YCoIrSi₂ (I4̄m2)
functional: DFT (r2SCAN)
average Y Bader charge: 1.76 e
average Co Bader charge: -0.33 e
average Ir Bader charge: -2.21 e
average Si Bader charge: 0.39 e

BaV(AsO4)2 (C2/m)
functional: r2SCAN+U
stiffness coefficient c44: 43.0 GPa
stiffness coefficient c55: 39.2 GPa
stiffness coefficient c66: 44.5 GPa
stiffness coefficient c15: -18.6 GPa
stiffness coefficient c25: -12.5 GPa
stiffness coefficient c35: -12.1 GPa

SrBiO3 (C2/m)
functional: GW (G0W0 from r2SCAN)
calculated band gap: 1.33 eV

Cs2CdU3S8 (R3m)
functional: r2SCAN+rVV10
U atomic magnetic moment μ(U): 1.92 μ_B

La₃Al₃Ge₂ (Cmcm)
functional: DFT (r2SCAN)
reflectance at 450 nm: 46 %
reflectance at 550 nm: 46 %
reflectance at 633 nm: 49 %
reflectance at 650 nm: 50 %

Ca2Co2O5 (Pbcm)
functional: r2SCAN+U
Fermi-level density of states: 0.091 per eV per atom

Rb2AgBr2Cl2 (Pmm2)
functional: r2SCAN+rVV10
principal component of the electric field gradient at the silver site: 6.47 ×10²¹ V/m²
ηQ(Ag): 0.02
principal component of the electric field gradient at the bromine site: 35.0 ×10²¹ V/m²
ηQ(Br): 0.09
unsigned quadrupole coupling constant (QCC) of Br: 261 MHz
highest-frequency Br NQR line: 131 MHz

YNiGa₃Ge (I4mm)
functional: DFT (r2SCAN)
ρλ along the worst axis: 34.0 ×10⁻¹⁶ Ω m²

SrCd(OH)₂Cl₂ (P3m1)
functional: r2SCAN+rVV10 shifted to the HSE06 gap
direct absorption edge (α = 1 μm⁻¹): 5.01 eV
calculated absorption edge offset above Eg: 0.27 eV
direct absorption edge (α = 10 μm⁻¹): 5.57 eV
absorption coefficient at 589 nm from direct transitions: 0.00 per μm
theoretical maximum power conversion efficiency of a 0.5 μm thick solar cell from direct absorption: 0.0 %

Ca₂Ir₃PtSi₄ (P4̄m2)
functional: DFT (r2SCAN)
spectral width of the indefinite-permittivity range: 0.00 eV
mean ε2 over 800–2500 nm (interband only, no Drude term): 46

Au₅AlSn (C2/c)
functional: DFT (r2SCAN)
average Au Bader charge: -0.56 e
average Al Bader charge: 1.99 e
average Sn Bader charge: 0.83 e

C₃₀H₃₈O₆ (P1̄)
functional: r2SCAN+rVV10
average C Bader charge: 0.17 e
average H Bader charge: 0.06 e
average O Bader charge: -1.19 e